Computed values

compound	system	method	remark	result
reaction cyclo[C(CH3)CHC(CH3)OSiO]* → SiOC(CH3)(CHC(CH3)(O))* on Rh(111)	-	harmonic transition-state theory on r2SCAN+rVV10//rev-vdW-DF2	the same calculation in rev-vdW-DF2 missed its lab check on barriers; the slab's lower magnetic state isn't used	log10 of the rate constant of the forward reaction in s⁻¹ at 200 °C 8.6; log10 of the rate constant of the forward reaction in s⁻¹ at 300 °C 8.9; log10 of the rate constant of the forward reaction in s⁻¹ at 400 °C 9.2; log10 of the reverse rate coefficient in s⁻¹ at 300 °C 9.7
the reaction SiHN(CH3)2* → SiN(CH3)2* + H* on Ni-terminated δ-Ni2Si(100) (axes b < a < c)	-	harmonic transition-state theory on RPBE//rev-vdW-DF2	-	log10 of the rate constant of the forward reaction in s⁻¹ at 200 °C 11.4; log10 of the rate constant of the forward reaction in s⁻¹ at 300 °C 11.8; log10 of the rate constant of the forward reaction in s⁻¹ at 400 °C 12.1; log10 kb (s⁻¹ per site, unit coverages) at 300 °C 12.7
dissociation of adsorbed CH₂C(CH)O into adsorbed CHC(CH)O and H on Ru(10-15)	-	harmonic transition-state theory on RPBE//rev-vdW-DF2	-	log10 of the rate constant of the forward reaction in s⁻¹ at 200 °C 4.3; log10 of the rate constant of the forward reaction in s⁻¹ at 300 °C 5.8; log10 of the rate constant of the forward reaction in s⁻¹ at 400 °C 6.9; log10 kb (s⁻¹ per site, unit coverages) at 300 °C 6.8
dissociation of adsorbed Al(C₂H₅)Cl into Al(C₂H₅)* and Cl* on Al-terminated RuAl(100)	-	harmonic transition-state theory on optB88-vdW//rev-vdW-DF2	the same calculation in rev-vdW-DF2 missed its lab check on barriers	log10 of the rate constant of the forward reaction in s⁻¹ at 200 °C 7.1; log10 of the rate constant of the forward reaction in s⁻¹ at 300 °C 8.1; log10 of the rate constant of the forward reaction in s⁻¹ at 400 °C 8.8; log10 kb (s⁻¹ per site, unit coverages) at 300 °C 11.3
the reaction SiH2Br2* → SiH2Br* + Br* on Si-terminated Mo3Si(110)	-	harmonic transition-state theory on optB88-vdW//rev-vdW-DF2	the same calculation in rev-vdW-DF2 missed its lab check on barriers; it probably has a faster way to split	log10 of the rate constant of the forward reaction in s⁻¹ at 200 °C 10.1; log10 of the rate constant of the forward reaction in s⁻¹ at 300 °C 10.5; log10 of the rate constant of the forward reaction in s⁻¹ at 400 °C 10.8; log10 kb (s⁻¹ per site, unit coverages) at 300 °C 8.7; log10 of the reactive uptake coefficient per gas-surface collision at T = 300 °C 0.0
the reaction AlH(CH3)* → Al(CH3)* + H* on Al-terminated Al3Ti(110)	-	harmonic transition-state theory on RPBE//rev-vdW-DF2	-	log10 of the rate constant of the forward reaction in s⁻¹ at 200 °C 9.9; log10 of the rate constant of the forward reaction in s⁻¹ at 300 °C 10.5; log10 of the rate constant of the forward reaction in s⁻¹ at 400 °C 11.0; log10 kb (s⁻¹ per site, unit coverages) at 300 °C 10.9
the reaction SiCl3CH2CHCH2* → SiCl2CH2CHCH2* + Cl* on Si-terminated PtSi(011) (axes b < a < c)	-	harmonic transition-state theory on r2SCAN+rVV10//rev-vdW-DF2	the same calculation in rev-vdW-DF2 missed its lab check on barriers	log10 of the rate constant of the forward reaction in s⁻¹ at 200 °C 2.9; log10 of the rate constant of the forward reaction in s⁻¹ at 300 °C 4.7; log10 of the rate constant of the forward reaction in s⁻¹ at 400 °C 5.9; log10 kb (s⁻¹ per site, unit coverages) at 300 °C -5.7; log10 of the reactive uptake coefficient per gas-surface collision at T = 300 °C 0.0
reaction Co(Me-amd)2* → Co(Me-amd)* + Me-amd* on Al/Co-terminated CoAl(110)	Me-amd: N,N'-dimethylacetamidinate	harmonic transition-state theory on r2SCAN+rVV10//rev-vdW-DF2	the same calculation in rev-vdW-DF2 missed its lab check on barriers; the energy of spin polarization is rev-vdW-DF2's; may be bound too weakly, as this method favours another spin; DFT didn't follow the whole path; the slab's lower magnetic state isn't used	log10 of the rate constant of the forward reaction in s⁻¹ at 200 °C 7.0; log10 of the rate constant of the forward reaction in s⁻¹ at 300 °C 8.0; log10 of the rate constant of the forward reaction in s⁻¹ at 400 °C 8.7; log10 kb (s⁻¹ per site, unit coverages) at 300 °C 7.1; log10 of the reactive uptake coefficient per gas-surface collision at T = 300 °C 0.0